compound	symmetry	system	theory	remark	result
AgAlO2	P63/mmc	Pd substituting for Al, 1 in 8	OFR2	doubtful: the moment doesn't fit the electron count, so bands are partly filled on this k-mesh	cell spin magnetic moment 0.866 Bohr magnetons; largest atomic spin magnetic moment 0.475 Bohr magnetons
hexagonal La3AgSiSe7	P63	arsenic at the selenium position (As_{Se}) (site 1 of 3), 1 in 28	GGA-PBEsol	-	cell spin magnetic moment 1 Bohr magnetons; largest atomic spin magnetic moment 0.192 Bohr magnetons
orthorhombic perovskite KNbO3	-	germanium at the niobium position (Ge_{Nb}), 1 in 8	MS0	doubtful	cell spin magnetic moment 1 Bohr magnetons
RuCoCu2Al4	P4mm	-	r²SCAN	-	cell spin magnetic moment 1.681 Bohr magnetons; largest atomic spin magnetic moment 0.688 Bohr magnetons
tetragonal K2FeGeTe4	I-42m	antimony at the iron position (Sb_{Fe}), 1 in 4	HSE06	-	cell spin magnetic moment 11 Bohr magnetons; largest atomic spin magnetic moment 3.643 Bohr magnetons
Y6VO12	R-3	neutral O vacancy (next to 4 Y), 38-atom cell	GGA-PBEsol	doubtful	cell spin magnetic moment 0.000 Bohr magnetons
ilmenite-type NaMnCl3	-	neutral sodium vacancy (V_{Na}), 30-atom cell	HLE17	-	cell spin magnetic moment 29 Bohr magnetons; largest atomic spin magnetic moment 4.630 Bohr magnetons
NaBiTi2O6	R3	neutral Bi-on-Na antisite, 40-atom cell	r²SCAN	doubtful: the moment doesn't fit the electron count, so bands are partly filled on this k-mesh	cell spin magnetic moment 1.333 Bohr magnetons; largest atomic spin magnetic moment 0.243 Bohr magnetons
anatase TiO2	I41/amd	hydrogen at the oxygen position (H_{O}), 12.5% H	GGA-PBEsol	doubtful: the moment doesn't fit the electron count, so bands are partly filled on this k-mesh	cell spin magnetic moment 0.552 Bohr magnetons; largest atomic spin magnetic moment 0.133 Bohr magnetons
orthorhombic ordered Mg0.75Hg0.25Se	Pmn21	bismuth at the mercury position (Bi_{Hg}), 1 in 4	r²SCAN	-	cell spin magnetic moment 1 Bohr magnetons; largest atomic spin magnetic moment 0.331 Bohr magnetons
InSbSe	-	lead at the antimony position (Pb_{Sb}) (site 2 of 2) in a sheet, 1 in 12	r²SCAN	-	cell spin magnetic moment 1 Bohr magnetons; largest atomic spin magnetic moment 0.117 Bohr magnetons
tetragonal AcZn2PN4	I-42m	neutral nitrogen vacancy (V_{N}), 32-atom cell	HSE06	doubtful	cell spin magnetic moment 0.499 Bohr magnetons; largest atomic spin magnetic moment 0.046 Bohr magnetons
SrCaO2	P4/mmm	neutral Ca interstitial, 32-atom cell	r2SCAN+D4	doubtful	cell spin magnetic moment 0.277 Bohr magnetons; largest atomic spin magnetic moment 0.066 Bohr magnetons
tavorite LiFeSO4F	-	neutral iron vacancy (V_{Fe}) (site 1 of 2), 32-atom cell	r2SCAN+rVV10	doubtful: the moment doesn't fit the electron count, so bands are partly filled on this k-mesh	cell spin magnetic moment 5.059 Bohr magnetons; largest atomic spin magnetic moment 3.909 Bohr magnetons
monoclinic NbTeBr3	P2/c	neutral niobium-on-tellurium antisite defect (Nb_{Te}), 40-atom cell	r2SCAN+D3(BJ)-ATM	-	cell spin magnetic moment 1 Bohr magnetons; largest atomic spin magnetic moment 0.733 Bohr magnetons
tetragonal RbCl2F	P4/mmm	neutral lithium interstitial (Li_{i}), 32-atom cell	GGA-PBEsol	-	cell spin magnetic moment 1 Bohr magnetons; largest atomic spin magnetic moment 0.377 Bohr magnetons
tetragonal Co2NiAg	P4/mmm	zinc at the nickel position (Zn_{Ni}), 1 in 8	GGA-PBEsol	doubtful	cell spin magnetic moment 30.76 Bohr magnetons
tetragonal Rb2PtBr2I4	I4/mmm	neutral bromine self-interstitial (Br_{i}), 36-atom cell	GGA-PBEsol	doubtful: the moment doesn't fit the electron count, so bands are partly filled on this k-mesh	cell spin magnetic moment 0.897 Bohr magnetons; largest atomic spin magnetic moment 0.308 Bohr magnetons
orthorhombic ZnCrAlS4	Imma	gallium at the aluminum position (Ga_{Al}), 1 in 4	GGA-PBEsol	-	cell spin magnetic moment 12 Bohr magnetons; largest atomic spin magnetic moment 2.719 Bohr magnetons
tetragonal Nb14WFe	P4/mmm	neutral niobium vacancy (V_{Nb}) (site 4 of 5), 32-atom cell	HSE06	doubtful	cell spin magnetic moment 2.156 Bohr magnetons
tetragonal MnGaGe	P4/nmm	antimony at the germanium position (Sb_{Ge}), 1 in 8	BEEF-vdW	doubtful	cell spin magnetic moment 19.19 Bohr magnetons
CsHg2InTe4	I222	neutral Cs vacancy, 32-atom cell	GGA-PBEsol	doubtful	cell spin magnetic moment 0.003 Bohr magnetons; largest atomic spin magnetic moment 0.000 Bohr magnetons
monoclinic RbAuI4O12	C2	neutral iodine vacancy (V_{I}) (site 2 of 2), 36-atom cell	r2SCAN+D3(BJ)-ATM	doubtful: the cell isn't fully relaxed	cell spin magnetic moment 1 Bohr magnetons; largest atomic spin magnetic moment 0.320 Bohr magnetons
wolframite-type ScNbO4	-	calcium at the scandium position (Ca_{Sc}), 1 in 4	SOGGA11	-	cell spin magnetic moment 0.983 Bohr magnetons; largest atomic spin magnetic moment 0.089 Bohr magnetons